{"formula": "single Pd adatom at a close-packed step of Mo(110)", "xc": "transition-state theory on RPBE with r2SCAN+rVV10's prefactor", "remark": "the same calculation in r2SCAN+rVV10 missed its lab check on barriers", "per-path rate constant for interlayer hopping down the step at 25 °C [s⁻¹]": 15, "per-path rate constant for interlayer hopping down the step at 100 °C [s⁻¹]": 2400, "per-path rate constant for interlayer hopping down the step at 250 °C [s⁻¹]": 800000, "per-path rate constant for interlayer hopping down the step at 400 °C [s⁻¹]": 2e+07}
{"formula": "MoP", "sg": "P-6m2", "case": "Sc migration by the vacancy mechanism, on Mo's site, paired with a vacancy of Mo", "xc": "r²SCAN", "remark": "not checked against measurements; a structure wasn't relaxed in its final electronic state", "vacancy–solute binding energy, positive for attraction [eV]": 0.11}
{"formula": "Cl-elimination step SiCl3N(C(CH3)(NCH3))(CH3)(ad) → SiCl2N(C(CH3)(NCH3))(CH3)(ad) + Cl(ad) on the Co/Si termination of CoSi2(110)", "xc": "harmonic transition-state theory on RPBE//rev-vdW-DF2", "remark": "the saddle is mainly another motion than the bond's breaking", "log10 of the reverse reaction rate per site in s⁻¹ at unit coverages and 300 °C": -1.3, "log10 of the reactive sticking coefficient at 300 °C": -22.8}
{"formula": "(111) face of TiN with NH filling all positions of the missing next nitrogen layer", "case": "Cl atom (in BCl2; bonded to B; accepting 2 H bonds from N; one of 2 alike) of the adsorbed product of the step N-H* + BCl3 → N-BCl2* + HCl, coverage 1.08 per nm²", "xc": "PBEsol ΔSCF on r2SCAN+rVV10 geometries", "remark": "not checked against measurements; an idealized termination; the product may have lower forms; the hole is probably overscreened in this small cell", "Cl 2p3/2 BE shift (after adding the work function of the surface without adsorbates, reference: Cl attached to B in BCl3 vapor) [eV]": -4.15}
{"formula": "amorphous Ga-Zn-O with Ga:Zn = 1:5", "case": "O atom (bonded to 2 Ga and 2 Zn; to 2 Ga and 1 Zn without the defect; 3.63 Å from the defect) at an O vacancy (charge 0; the missing O was bonded to 1 Ga and 3 Zn; nearest metals Ga at 1.6 Å, Zn at 1.7 Å, Zn at 2.6 Å, Zn at 2.8 Å and Ga at 3.2 Å)", "xc": "r²SCAN", "remark": "such values missed their lab check; a learned potential made the glass", "C_Q(¹⁷O) [MHz]": -3.75, "EFG asymmetry parameter η": 0.73}
{"formula": "amorphous Si2N2O with 1.7 NH2, 3.4 OH and 3.4 NH per nm²", "case": "etch step (*NH)2(*O)SiF + HF(g) → (*NH)(*O)SiF2 + *NH2 (HF breaking the Si-N back bond, with a neighbouring group of the surface as the proton's relay), at a site where one Si atom starts bonded to F at 1.59, O at 1.64, N at 1.69, N at 1.71 Å, 1.18 nm² cell", "xc": "rev-vdW-DF2//r2SCAN+rVV10", "remark": "not checked against measurements; its edge-sharing tetrahedra may be unusually reactive; one patch of a glass that a learned potential made; one site of one small amorphous model; the surface is metastable, as it has a lower form", "ΔE from the separated reactants to the product [eV]": -1.12}
{"formula": "clean RuO2(110) surface", "case": "ordered monolayer of the amine C18H39N (R-NH2 → RNH2*, R = octadecyl), 5.1 molecules per nm², 2 per cell", "xc": "rev-vdW-DF2", "remark": "this kind of calculation missed its lab check; r2SCAN+rVV10's magnetism here may be an artefact; without spin, though the layer may be magnetic", "d_SAM (top uncoated-surface atom to top adsorbate atom, excl. H) [Å]": 21.7}
{"formula": "hydroxylated bixbyite In2O3(111) substrate with 3.4 × 10¹⁴ bridging OH groups/cm²", "case": "surface O atom (bonded to 3 In, and to In of the adsorbate; 0.4 Å below the adsorbate-free surface's top heavy atom) beside the adsorbed product of the step O-InMe2* + H2O2 → O-InMe(OMe)* + H2O (earlier: InMe3 binds at O-H and loses Me as CH4), coverage 0.56 per nm²", "xc": "r2SCAN ΔSCF on r2SCAN+rVV10 geometries", "remark": "its lab check passed, but had no case like this; the product may have lower forms", "O 1s core ionization energy (relative to the vacuum level of the surface with no adsorbate, calibrated using one experimental peak) [eV]": 534.22, "O 1s binding energy shift relative to the substrate peak [eV]": 0.35, "ΔBE_initial(O 1s) vs. substrate peak [eV]": 0.23, "final-state contribution to the O 1s core-level shift relative to the substrate peak [eV]": 0.12}
{"formula": "monoclinic HfO2", "sg": "P21/c", "case": "C on O's site next to interstitial Cu, charge 0, spin 1/2, on the O site with 4 Hf at a mean 2.20 Å, about C1 symmetry, nucleus: O with 3 Hf at 2.05 to 2.14 Å, 2.9 Å from the atom with the most spin", "xc": "HSE", "¹⁷O isotropic hyperfine coupling constant [MHz]": -8.67, "electron–nuclear dipolar coupling constant T for ¹⁷O (A∥ = A_iso + 2T) [MHz]": -4.06, "oxygen-17 quadrupole coupling constant (QCC) [MHz]": 0.82, "EFG asymmetry parameter η": 0.76, "local spin population from Voronoi analysis [electrons]": 0.027, "integrated s spin density inside the atomic PAW sphere [electrons]": 0.001}
{"formula": "film of SiO2 on (110) Si0.75Ge0.25 fully strained to Si", "case": "interstitial H (charge -1; 0.1 Å into the Si0.75Ge0.25 from the interface; nearest its centre are H at 0.0 Å, Si at 1.5 Å and O at 2.3 Å) in a stack", "xc": "PBEsol on HSE06 geometries", "remark": "atoms' shifts narrowly missed their lab check; one small model of the interface", "defect-induced initial-state Si 2p core-level shift for one atom 1.5 Å from the defect center [eV]": -0.82, "defect-induced initial-state O 1s core-level shift for one atom 2.3 Å from the defect center [eV]": -1.10, "defect-induced initial-state O 1s core-level shift for one atom 2.5 Å from the defect center [eV]": -0.29, "defect-induced initial-state Si 2p core-level shift for one atom 2.6 Å from the defect center [eV]": -0.84, "defect-induced initial-state Si 2p core-level shift for one atom 3.0 Å from the defect center [eV]": -0.37, "defect-induced initial-state Si 2p core-level shift for one atom 3.1 Å from the defect center [eV]": -0.23}
{"formula": "cubic Si", "sg": "Fd-3m, #227", "case": "Ag interstitial at the 90° Shockley partial dislocation, Burgers vector 1/6⟨112⟩, line along ⟨110⟩, glide plane (111), core structure: glide set, with the single-period reconstruction, one defect per 15.4 Å of line", "xc": "r²SCAN", "remark": "this method missed its lab check; the clean core has a lower form, which was corrected for", "dislocation binding energy of the defect with charge +1, positive if attractive [eV]": 0.99}
{"formula": "4H-SiC", "sg": "P63mc, #186", "case": "boron–magnesium complex (B_Si–Mg_Si), 4H polytype, charge +1, spin 1, on the quasi-cubic site of Si and the quasi-cubic site of Si, about C1 symmetry, nucleus: C with 3 Si at 1.85 to 1.87 Å and 1 Mg at 2.21 Å, 3.36 Å from the atom with the most spin", "xc": "DD-PBE0 on HSE06 geometries", "isotropic ¹³C hyperfine coupling constant [MHz]": 20.3, "b(¹³C) (where A∥ = a + 2b) [MHz]": 16.2, "local spin population from Voronoi analysis [electrons]": 0.349}
{"formula": "B at the Σ27 (115)[1-10] symmetric tilt grain boundary in fcc Cu", "case": "1.0 solute atoms per nm²", "xc": "RPBE", "remark": "the same calculation in r2SCAN missed its lab check; may depend on the cell's size", "min. E_seg, E(most stable segregation site) − E(most stable site in bulk Cu) [eV]": -0.83}
{"formula": "an O vacancy with added 2 H near the interface of amorphous La2O3 on amorphous SiO2", "case": "0.5 Å into the amorphous La2O3 from interface 1", "xc": "HSE", "remark": "one site in one model; not checked against measurements", "passivation energy gain relative to 2 free H atoms (positive = bound), for charge +1 both with and without the added atoms [eV]": 5.20}
{"formula": "(112) slab of tetragonal WSi2 with one Pd atom substituted at the W site 5.1 Å below its Si-terminated surface", "xc": "BEEF-vdW on rescaled rev-vdW-DF2 geometries", "remark": "the same calculation in rev-vdW-DF2 missed its lab check on pure metals", "E_sub (Pd replacing W, solid Pd and W as references) [eV]": 1.37}
{"formula": "substitutional Ru on the W site with an adjacent H adatom in freestanding single-layer 2H-WSe2", "xc": "HSE", "remark": "the same atoms are lower as another defect; such values missed their lab check", "(+/0) thermodynamic transition level above the valence band edge [eV]": 0.76, "(+/0) thermodynamic transition level below the conduction band edge [eV]": 1.31, "(+1/0) charge transition level relative to the vacuum level [eV]": -4.71, "(0/-) thermodynamic transition level above the valence band edge [eV]": 1.54, "(0/-) thermodynamic transition level below the conduction band edge [eV]": 0.54, "(0/-1) charge transition level relative to the vacuum level [eV]": -3.94}
{"formula": "amorphous In-Ga oxide (In:Ga = 1:1)", "case": "O atom (bonded to 2 In and 1 Ga; 3.77 Å from the defect) at interstitial H (charge +1; as a hydroxyl; nearest metals Ga at 2.4 Å, Ga at 2.7 Å, In at 2.8 Å, In at 2.8 Å and In at 2.8 Å)", "xc": "r²SCAN", "remark": "not checked against measurements; a learned potential made the glass; without the cell's charged background, about 0.2 eV higher per unit of positive charge; with the core hole its sign may differ", "initial-state O 1s binding energy relative to the average for oxygen in the defect-free film [eV]": 0.17, "O 1s BE shift (initial state only, same atom, defective minus pristine) [eV]": 0.21}
{"formula": "gas-phase ion-pair formation e⁻ + MoCl3(NMe2) → MoCl3⁻ + NMe2⁺ (rearranged) + e⁻", "xc": "ωB97M-V//ωB97X-D3(BJ)", "remark": "not checked against measurements", "thermochemical threshold Eth(0 K) [eV]": 6.00}
{"formula": "amorphous multicomponent oxide with In, Ga and Zn cations in a mole ratio of 1:3:2", "case": "O atom (bonded to 1 In and 2 Ga; 3.86 Å from the defect) at interstitial H (charge -1; as a hydroxyl; nearest metals Zn at 2.4 Å, Zn at 2.4 Å, Zn at 2.4 Å, Ga at 2.6 Å and In at 2.7 Å)", "xc": "LAK on r2SCAN geometries", "remark": "such values missed their lab check; a learned potential made the glass; metals trap two of the electrons, and in HSE06 such forms are almost never as stable as charge +1; includes a lasting rearrangement of the glass", "C_Q(¹⁷O) [MHz]": 4.79}
{"formula": "B2H6/Pd(111), clean surface", "case": "coverage 0.95 per nm², intact", "xc": "r2SCAN+rVV10", "remark": "at best metastable, as a reacted form is lower in r2SCAN+rVV10", "Q_Bader(adsorbate), net [e]": 0.05, "ΔΦ [eV]": -0.38}
{"formula": "a-InGaZnO4 (low density, 5.53 g/cc)", "case": "H atom (of a hydroxyl; nearest O at 0.967 and 2.52 Å; its O has In at 2.18 Å (which has 6 O), In at 2.25 Å (6 O)) at interstitial H (charge +1; as a hydroxyl; nearest metals In at 2.7 Å, In at 2.8 Å, In at 3.0 Å, Ga at 3.2 Å and Ga at 3.3 Å)", "xc": "HSE06 on r2SCAN geometries", "remark": "such values missed their lab check, which had only other elements; a learned potential made the glass; includes a lasting rearrangement of the glass", "C_Q(²H) [MHz]": 0.304, "EFG asymmetry parameter η": 0.02}
{"formula": "the aqueous reaction HCl + Ge(GeH3)3(OGeH3) → GeCl(GeH3)3 + GeH3(OH)", "case": "undissociated molecules at 1 mol/L in pure water, no explicit solvent", "xc": "PBE0-D3(BJ)/SMD//B3LYP-D4", "remark": "checked against only a few measurements", "ΔG_rxn at 25 °C [kJ/mol]": -69.2}
{"formula": "In1 P1", "sg": "F-43m, #216", "case": "ordered Mg-for-In substitution (1 per 8 In sites), neutral In7MgP8 cell of symmetry F-43m, in shear on (111) along [11-2], other stresses relaxed", "xc": "r²SCAN", "true (Cauchy) shear stress when sheared by 38.5% [GPa]": 3.97, "true (Cauchy) shear stress when sheared by 40.2% [GPa]": 3.91, "true (Cauchy) shear stress when sheared by 42% [GPa]": 3.80}
{"formula": "AlN(0001), with three F for every four top Al atoms", "case": "surface Al atom (bonded to F and 3 N; 1.7 Å below the adsorbate-free surface's top heavy atom) beside intact adsorbed InMe3, coverage 1.00 per nm²", "xc": "PBEsol ΔSCF on r2SCAN+rVV10 geometries", "remark": "its lab check passed, but had no case like this; the slab has an unscreened polarization field; partly dissociated, with a bond stretched by over 18%; the slab's own field lowers the top's lines by roughly 0.55 eV against the substrate's; its calibration, in a metal, may not carry over; at best metastable, as a reacted form is lower; a bond of the surface opens", "Al 2p3/2 core ionization energy (relative to the vacuum level of the surface with no adsorbate, calibrated using one experimental peak) [eV]": 79.40}
{"formula": "amorphous In-Zn-O with In:Zn = 1:1", "case": "O atom (bonded to 3 In and 1 Zn at 1.94 to 2.24 Å), defect-free, quenched sample 6", "xc": "r2SCAN with semicore states", "remark": "such values missed their lab check; a learned potential made the glass", "C_Q(¹⁷O) [MHz]": 2.58}
{"formula": "the transition state for diffusion of H into the Si/Ti-terminated Ti5Si3(0001) surface", "case": "2.1 H atoms/nm², between its most stable site on the surface and that up to 2.15 Å deep", "xc": "rev-vdW-DF2", "frozen-host vibration frequency of the hydrogen atom for the softer of its two modes transverse to the path [cm-1]": 1015, "wavenumber ν̃ of the higher of two localised H modes across the path in a static lattice [cm-1]": 1023}
{"formula": "cubic Pb1 Se1", "sg": "Fm-3m, #225", "case": "cleavage along the (110) plane, cut between atomic planes 2.18 Å apart, with Pb and Se outermost on both sides", "xc": "r²SCAN", "decohesion energy without relaxation at a separation of 1.05 Å beyond the equilibrium interplanar spacing [J/m2]": 0.561, "decohesion energy without relaxation at a separation of 1.4 Å beyond the equilibrium interplanar spacing [J/m2]": 0.738, "decohesion energy without relaxation at a separation of 1.9 Å beyond the equilibrium interplanar spacing [J/m2]": 0.909, "decohesion energy without relaxation at a separation of 2.6 Å beyond the equilibrium interplanar spacing [J/m2]": 1.035, "decohesion energy without relaxation at a separation of 3.6 Å beyond the equilibrium interplanar spacing [J/m2]": 1.103, "ideal work of separation (rigid, fully separated) [J/m2]": 1.131}
{"formula": "CHC(C)CC(ads) → CCCC(ads) + CH(ads) on mixed-terminated (Al/Ru) RuAl(110)", "xc": "rev-vdW-DF2", "stretched C–C distance of the dissociating bond in the transition state [Å]": 1.94, "imaginary frequency of the transition state (magnitude, rigid slab) [cm-1]": 490, "net Bader charge of the adsorbate at the transition state [e]": -2.35, "ZPVE correction to the forward barrier height [eV]": -0.06}
{"formula": "bare Ga2O3(010) in its β phase", "case": "ordered monolayer of the phosphonic acid C12H27O3P (R-PO(OH)2 → RPO3H* + H*, R = dodecyl, H* on a surface anion), 1.46 molecules per nm², 1 per cell", "xc": "optB88-vdW on rev-vdW-DF2 geometries", "remark": "this kind of calculation missed its lab check; such changes were mostly too negative; protons moved, so the layer isn't quite the equation's product", "coating-induced vacuum level shift without band bending [eV]": 0.21}
{"formula": "zinc-blende SiGe", "sg": "F-43m, #216", "case": "silver replacing silicon (Ag_Si), an ordered alloy, charge +1, spin 1, about Cs symmetry, nucleus: Si with 4 Ge at 2.40 Å, 10.05 Å from the atom with the most spin, mean of 2 alike", "xc": "r2SCAN on HSE06 geometries", "local spin population from Voronoi analysis [electrons]": 0.017}
{"formula": "a shorted capacitor of tetragonal (P4mm) BaTiO3 (001) on SrO-ended SrRuO3(001) and under Pd(001)", "case": "17 cation planes thick, ending in TiO2, cubic perovskite SrRuO3 and fcc Pd strained to fit the film, abrupt single-domain model, polarized away from the top interface", "xc": "RPBE on r2SCAN+rVV10 geometries", "remark": "the same calculation in HSE06 missed its lab check; sensitive to spin; a band edge is near the Fermi level in r2SCAN+rVV10, so carriers may spill into the film", "electron Schottky barrier height with polarization pointing away from the interface [eV]": 0.41, "Φn (P pointing toward the interface) [eV]": 0.03, "hole SBH at the interface on the tail side of the polarization vector [eV]": 1.49, "hole Schottky barrier height with polarization pointing toward the interface [eV]": 1.87}
{"formula": "α-GeSe", "case": "barium replacing germanium (Ba_Ge), in the growth that favours it most, with chemical potentials relative to the elements of -4.77 eV for Ba and 0 eV for Ge", "xc": "r2SCAN+rVV10 with HSE06 band edges", "remark": "not checked against measurements", "formation energy at the VBM for charge state 0 [eV]": 0.93, "midgap formation energy [eV]": 0.93}